Calculated properties

Q: What does r2SCAN+rVV10 give for the reaction Al(OH)* + 2 F* → Al vacancy + AlF2(OH)(g) at a top Al atom (originally bonded to 3 O and 3 F) on fluorinated α-Al2O3(0001), with 15.3 F per nm² (1.37 nm² cell) (remark: not checked against measurements)?
A: The desorption energy of the etching product is 5.02 eV.

Task: estimate the r2SCAN+rVV10 result for the reaction Ga(Me2amd)3* → Ga vacancy + Ga(Me2amd)3(g) (Me2amd = N,N'-dimethylacetamidinate) at a top Ga atom (originally bonded to 3 F and 2 O) on fluorinated β-Ga2O3 (010) surface with an F coverage of 11.6 nm⁻² (1.37 nm² cell) (remark: not checked against measurements; a state is an ion pair, not a neutral adsorbed molecule; a state may be metastable; the surface is metastable, as it has a lower form).
Answer: desorption energy of the etching product 5.47 eV

Task: estimate the HSE06-D3(BJ)//r2SCAN+rVV10 result for the reaction Al(hfac)* + 2 F* → AlF2(hfac)(g) at the added Al atom (originally bonded to 5 F) on α-AlF3(01-12) decorated with a single added AlF3 unit (1.92 nm² cell) (remark: not checked against measurements; a state may be metastable).
Answer: desorption energy of the etching product 2.63 eV

Q: What does r2SCAN+rVV10 give for the reaction HfI3* + F* → Hf vacancy + HfFI3(g) at a top Hf atom (originally bonded to 6 F) on amorphous HfF4 (1.39 nm² cell) (remark: not checked against measurements; a state may be metastable; one site of one small amorphous model)?
A: The desorption energy of the etching product is 2.58 eV.

Task: estimate the r2SCAN+rVV10 result for the reaction Hf(py)2* + 4 F* → Hf vacancy + HfF4(py)2(g) (py = pyridine) at a top Hf atom (originally bonded to 6 F) on HfF4(100) (1.52 nm² cell) (remark: not checked against measurements; a state may be metastable).
Answer: desorption energy of the etching product 4.38 eV

Task: estimate the rev-vdW-DF2//r2SCAN+rVV10 result for the reaction Hf(acac)2* + 2 F* → Hf vacancy + HfF2(acac)2(g) at a top Hf atom (originally bonded to 5 F and 1 O) on amorphous HfO2 with 6.7 F per nm² (1.19 nm² cell) (remark: not checked against measurements; a state may be metastable; crowded by its periodic images; one patch of a glass that a learned potential made; the surface is metastable, as it has a lower form).
Answer: desorption energy of the etching product 3.34 eV

Task: estimate the RPBE//r2SCAN+rVV10 result for the reaction HfCl2* + 2 F* → Hf vacancy + HfF2Cl2(g) at a top Hf atom (originally bonded to already come out onto the surface, 6.3 Å from its site, and has 6 F) on fluorinated monoclinic HfO2(-111), with 18.3 F per nm² (in a rebuilt form of the surface, 1.31 nm² cell) (remark: not checked against measurements; the surface has many rebuilt forms, and lower ones may exist; the surface is metastable, as it has a lower form).
Answer: desorption energy of the etching product 0.85 eV

Task: estimate the rev-vdW-DF2//r2SCAN+rVV10 result for the reaction Zn(Me2amd)* + F* → Zn vacancy + ZnF(Me2amd)(g) (Me2amd = N,N'-dimethylacetamidinate) at a top Zn atom (originally bonded to 4 F and 1 O) on fluorinated wurtzite ZnO(10-10), with 11.9 F per nm² (1.34 nm² cell) (remark: not checked against measurements; the surface is metastable, as it has a lower form).
Answer: desorption energy of the etching product 2.55 eV

Q: What does HSE06-D3(BJ)//r2SCAN+rVV10 give for the reaction Ni(DME)* + 2 Cl* → Ni vacancy + NiCl2(DME)(g) (DME = 1,2-dimethoxyethane) at a top Ni atom (originally bonded to 5 Cl) on NiCl2(10-14) (1.44 nm² cell) (remark: not checked against measurements)?
A: The desorption energy of the etching product is 2.97 eV.